DFT results

* Ti-site Ge in amorphous TiB2, sample mean, one value per site: RPBE on r2SCAN geometries (remark: not checked against measurements; a learned potential made the glass; some hops end in hardly any well; other atoms move most in some hops; some hops differ from the host atom's; sites were chosen for an easy hop of the host's atom) Q − Q_self for the vacancy hop, with Ti as the self-diffusing atom (barrier difference less binding) -0.93 eV
* Ti-site Re in amorphous Ti42Si8N50, sample mean, one value per site: r²SCAN (remark: not checked against measurements; a learned potential made the glass; the electronic state varies in some hops; other atoms move most in some hops; sites were chosen for an easy hop of the host's atom) Q − Q_self for the vacancy hop, with Ti as the self-diffusing atom (barrier difference less binding) 0.41 eV